First-principles data

| Crystal | Space group | Case | Method | Remark | Apparent carrier density from the size of the mean Hall coefficient at 295 K [×10²² cm⁻³] | Hall mobility at 295 K per nm of mean free path [cm²/(V s)] |
|---|---|---|---|---|---|---|
| titanium phosphide (Ti4P3) | #220 | r2SCAN structure | PBEsol + Boltzmann transport with a constant mean free path | the same calculation in r2SCAN missed its lab check | 1.83 | 2.08 |
| zirconium iridium silicide (ZrIrSi) | #62 | r2SCAN structure, axes b < a < c | HSE06 + Boltzmann transport with a constant mean free path | the same calculation in r2SCAN missed its lab check; the mean Hall coefficient's sign depends on the scattering that is assumed | 24.3 | 0.135 |
| niobium selenide (Nb5Se4) | #87 | r2SCAN structure | PBEsol + Boltzmann transport with a constant mean free path | the same calculation in r2SCAN missed its lab check | 2.58 | 1.15 |
| palladium bismuth sulfide (Pd3Bi2S2) | #199 | r2SCAN structure | LAK + Boltzmann transport with a constant mean free path | the same calculation in r2SCAN missed its lab check | 1.37 | 1.55 |
| Hf2CuGe4 | Cmcm | r2SCAN structure, axes c < a < b | PBEsol + Boltzmann transport with a constant mean free path | the same calculation in r2SCAN missed its lab check; so anisotropic that a polycrystal's value can lie far from the mean | 0.754 | 3.65 |
| zirconium nickel antimonide (ZrNiSb) | #62 | r2SCAN structure, axes b < a < c | LAK + Boltzmann transport with a constant mean free path | the same calculation in r2SCAN missed its lab check | 1.66 | 1.76 |
| intermetallic La3Ir2 | #148 | r2SCAN structure | HSE06 + Boltzmann transport with a constant mean free path | the same calculation in r2SCAN missed its lab check; the structure isn't fully relaxed | 0.948 | 2.14 |
| calcium silicide (Ca5Si3) | #140 | r2SCAN structure | LAK + Boltzmann transport with a constant mean free path | the same calculation in r2SCAN missed its lab check; the structure isn't fully relaxed; its Fermi surface is small, so slight doping could change this greatly; the mean Hall coefficient's sign depends on the scattering that is assumed | 0.170 | 1.55 |
| intermetallic KSn2 | #194 | r2SCAN structure | PBEsol + Boltzmann transport with a constant mean free path | the same calculation in r2SCAN missed its lab check | 4.09 | 0.886 |
| lithium germanide (LiGe) | #141 | r2SCAN structure | LAK + Boltzmann transport with a constant mean free path | the same calculation in r2SCAN missed its lab check | 1.58 | 2.16 |
| NaCl-type LaTe | - | r2SCAN structure | PBEsol + Boltzmann transport with a constant mean free path | the same calculation in r2SCAN missed its lab check; without dispersion, so weakly bound layers or chains may lie too far apart | 1.90 | 2.33 |
| lanthanum zinc germanide (La2Zn3Ge6) | #63 | r2SCAN structure, axes c < a < b | r2SCAN + Boltzmann transport with a constant mean free path | this method missed its lab check; the bands' parts of the mean Hall coefficient nearly cancel, so unequal scattering could change even its sign; so anisotropic that a polycrystal's value can lie far from the mean | 0.674 | 2.20 |
| intermetallic Y3Cu4Sn4 | #71 | r2SCAN structure, axes a < b < c | r2SCAN + Boltzmann transport with a constant mean free path | this method missed its lab check; so anisotropic that a polycrystal's value can lie far from the mean | 0.575 | 3.23 |
| palladium boride (Pd3B) | #62 | r2SCAN structure, axes c < a < b | PBEsol + Boltzmann transport with a constant mean free path | the same calculation in r2SCAN missed its lab check | 5.39 | 0.879 |
| intermetallic LaNiIn | #189 | r2SCAN structure | PBEsol + Boltzmann transport with a constant mean free path | the same calculation in r2SCAN missed its lab check; so anisotropic that a polycrystal's value can lie far from the mean | 2.26 | 1.66 |
| intermetallic YAuAl | #62 | r2SCAN structure, axes b < a < c | r2SCAN + Boltzmann transport with a constant mean free path | this method missed its lab check; so anisotropic that a polycrystal's value can lie far from the mean | 4.59 | 0.746 |